We ran PBEsol on trigonal Sc₉Sb₃N₈ (space group P3̄m1) and found that its total magnetic moment per atom is 0.0 μB/atom.
When monoclinic Cs₆Tl₂YTe₄F₂₃ (space group P2/m) is calculated with r2SCAN+rVV10, the total magnetic moment per atom is 0.0 μB/atom.
When Re2BC (space group P-6m2) is calculated with r²SCAN, the total magnetic moment per atom is 0.0 μB/atom.
When beta-Fe₂Mo₃O₁₂ is calculated with r2SCAN+U, the total magnetic moment per atom is 0.0 μB/atom.
When triclinic TlAgV₂O₄(PO₄)₂ (space group P1̄) is calculated with HSE06, the total magnetic moment per atom is 0.0 μB/atom.
We ran HSEsol on tetragonal CuAg₇In₂₄As₁₆Se₁₆ (space group P4̄2m) and found that its total magnetic moment per atom is 0.0 μB/atom.
When tetragonal Ra₂CeO₄ (space group I4/mmm) is calculated with r²SCAN, the total magnetic moment per atom is 0.0 μB/atom.
When hexagonal V₂ReN₃ (space group P6̄m2) is calculated with r²SCAN, the total magnetic moment per atom is 0.0 μB/atom.
We ran r2SCAN+rVV10 on tetragonal ThRu₄Si₆ (space group I4̄2m) and found that its total magnetic moment per atom is 0.0 μB/atom.
When orthorhombic Ni₂As (space group Cmc2₁) is calculated with r²SCAN, the total magnetic moment per atom is 0.0 μB/atom.
We ran r2SCAN+rVV10 on orthorhombic CsBiHf₂S₆ (space group Pnma) and found that its total magnetic moment per atom is 0.0 μB/atom.
We ran HSEsol on orthorhombic SrAl₂S₄ (space group Cccm) and found that its total magnetic moment per atom is 0.0 μB/atom.
When AgAu2Sc6Ga3O15 (space group Cm) is calculated with r²SCAN, the total magnetic moment per atom is 0.0 μB/atom.
When cubic KHgF₃ (space group Pm3̄m) is calculated with r²SCAN, the total magnetic moment per atom is 0.0 μB/atom.
When trigonal EuHf₁₇(CN₂)₉N₁₇F (space group P3m1) is calculated with r²SCAN (remark: the magnetic order is undecided), the total magnetic moment per atom is 0.1 μB/atom.
When trigonal K₁₁Zr₂₄N₃₆ (space group P3̄1m) is calculated with r²SCAN, the total magnetic moment per atom is 0.0 μB/atom.
When alpha-quartz GeO₂ is calculated with HSEsol, the total magnetic moment per atom is 0.0 μB/atom.
We ran r²SCAN on CsNi20N4 (space group Cmmm) (remark: the magnetic order is undecided) and found that its total magnetic moment per atom is 0.4 μB/atom.
We ran HSE06 on Tm2GaSiSe4 (space group P-3m1) (remark: 4f moments left out) and found that its total magnetic moment per atom is 0.0 μB/atom.
We ran r²SCAN on hexagonal Ti₂NbWC₄ (space group P6₃/mmc) and found that its total magnetic moment per atom is 0.0 μB/atom.
We ran r²SCAN on Sc3ZrN (space group R-3m) (remark: the magnetic order is undecided) and found that its total magnetic moment per atom is 0.0 μB/atom.
We ran r2SCAN+rVV10 on hexagonal Ni₅Ge₂Bi (space group P6₃/mmc) and found that its total magnetic moment per atom is 0.0 μB/atom.
We ran r²SCAN on tetragonal Zr (space group I4/mcm) and found that its total magnetic moment per atom is 0.0 μB/atom.
When Sr12GeAs3N4 (space group P21/m) is calculated with r²SCAN, the total magnetic moment per atom is 0.0 μB/atom.
We ran r²SCAN on tetragonal FeCo₄ (space group I4/m) and found that its total magnetic moment per atom is 2.1 μB/atom. In the lab, Fe0.2Co0.8 (alloy) shows a saturation moment per atom of 1.95 μB.
When trigonal CaAs₂O₆ (space group P3̄1m) is calculated with r²SCAN, the total magnetic moment per atom is 0.0 μB/atom.
We ran r2SCAN+rVV10 on monoclinic BaMo₂O₅F₄ (space group P2₁) and found that its total magnetic moment per atom is 0.0 μB/atom.
When cubic LiIrIn₂ (space group Fm3̄m) is calculated with r²SCAN, the total magnetic moment per atom is 0.0 μB/atom.
When rhombohedral Ba₃Si₂O₇ (space group R3̄c) is calculated with r²SCAN, the total magnetic moment per atom is 0.0 μB/atom.
When tetragonal RbLi₂Mn₂SiAs (space group P4/nmm) is calculated with r²SCAN, the total magnetic moment per atom is 0.0 μB/atom.
When orthorhombic Cu₂Nb₂Se₃S (space group P2₁2₁2₁) is calculated with r2SCAN+rVV10, the total magnetic moment per atom is 0.0 μB/atom.
When trigonal LiV₂CS₂ (space group P3̄m1) is calculated with r²SCAN, the total magnetic moment per atom is 0.0 μB/atom.